DFT results

GGA-PBEsol run on VYSi2 (010) surface in #26, 10.8 Å thick (remark: doubtful: it includes the strain energy of another functional's geometry) finished: surface energy σ = 1.61 J/m^2
GGA-PBEsol run on Hf3Si2 (100) surface in #127, 14.0 Å thick finished: DOS near EF (about ±0.2 eV) = 0.819 states/eV per atom
WC run on TiGeO4 in #65 finished: calculated minimum vertical band gap = 1.190 eV
GGA-PBE run on SnMg4Si3N8 in #5, Ga_{Si} (site 2 of 2), 1-in-6 replacement finished: substitutional energy = 3.60 eV
GGA-PBEsol run on Zr6C5N in #164 finished: cell parameter a = 3.294 Å, c-axis length = 16.10 Å
HSE06@PBE run on Nb2O5 in Pbam, N substituting for O (site 2 of 3), 1 in 20 (remark: doubtful) finished: calculated largest spacing between adjacent energy levels near the Fermi level = 1.933 eV; vs measured: undoped Nb2O5 (amorphous): band gap = 3.4 eV
revPBE run on ReVSi4 in #12 finished: DOS near EF (about ±0.2 eV) = 0.146 states/eV per atom
GGA-PBEsol run on C15 Rh2Y, neutral Va_{Y}, 24-atom supercell, Rh-rich conditions finished: E_form = 1.14 eV
r²SCAN run on Hg2AsI in R3m, Te substituting for I, 1 in 7 finished: substitutional energy = 0.04 eV
r²SCAN+D3(BJ) run on 4H-germanium (10-10) surface in #194, H-passivated thin film, t = 6.9 Å (remark: doubtful: it includes the strain energy of another functional's geometry) finished: surface formation energy with respect to the bulk and H2 molecules = 0.402 J/m^2
LDA run on Al3NiPt in #156, Ga_{Ni}, 1-in-6 replacement (remark: doubtful: it includes the strain energy of another functional's geometry) finished: substitutional energy = 1.70 eV
r²SCAN run on CdCaGeP2 (11-20) surface in #186, 4.0 Å thick finished: ionization potential = 4.53 eV
GGA-PBEsol run on Al2Ru in #139, neutral Al_{Ru}, 27-atom supercell, Al-rich conditions (remark: doubtful: it includes the strain energy of another functional's geometry) finished: E_form = 0.47 eV
GGA-PBE run on WTaTe4 in #187, Sb_{Te} (next to 3 Ta), Sb doping level: 25% (remark: doubtful: the average over energy may be far from the value at the Fermi level itself, and can even change the other way) finished: DOS near EF (about ±0.4 eV) = 0.431 states/eV per atom
GGA-PBEsol run on ordered Sn0.25Ge0.125Si0.625 in #25, neutral Ge_{Si} (next to 1 Ge, 2 Si and 1 Sn), cell size N_atoms = 32 finished: mean outward displacement of first-shell atoms from the defect site = 0.040 Å, maximum host-atom displacement = 0.041 Å
GGA-PBE run on SrGa2In2 in Imm2, (010) surface, 7.3 Å film finished: mean NN distance = 2.905 Å, height difference between the highest and lowest nuclei in the film = 5.499 Å, minimum distance between any two atoms = 2.690 Å
GGA-PBE run on ordered Hf0.25Ti0.75O2 in #6 finished: volume = 17.8 A^3/atom
GGA-PBE run on TiCdCu2S4 (100) surface in #121, 10.9 Å thick (remark: doubtful: it includes the strain energy of another functional's geometry) finished: surface energy σ = 0.77 J/m^2
GGA-PBEsol run on Pb2SSe in Pmn21 (remark: without LO-TO splitting) finished: highest Γ-point phonon frequency = 179 cm-1
GGA-PBE run on Cu3InO2 (0001) surface in #166, 6.5 Å thick finished: surface energy σ = 0.06 J/m^2
SCAN run on zirconium nitride in #194, neutral H_{i}, 36-atom supercell, Zr-rich conditions (remark: doubtful: it includes the strain energy of another functional's geometry) finished: E_form = 0.46 eV
MACE-MPA-0+D3(BJ) (machine-learned potential) run on GaInSc4Y6N12 in #12 finished: volume = 13.0 A^3/atom
GGA-PBEsol run on rhombohedral BTO in #160, N_{O}, N doping level: 8.33% finished: cell spin magnetic moment = 1 μ_B, largest local magnetic moment (spin contribution) = 0.532 μ_B
GGA-PBEsol run on CoNi3Si8 in Pm-3m, Mn substituting for Ni, 1 in 6 finished: substitutional energy = 0.33 eV